First-principles data

Ti3WN6 (Cmc21), on the lattice of Zr3WN6; DFT (PBEsol); calculated energy band gap 0.9 eV
CuBiTe3 (Cmc21); DFT (PBEsol); softest optical mode frequency at q = 0 (negative if unstable) 15.33 cm^-1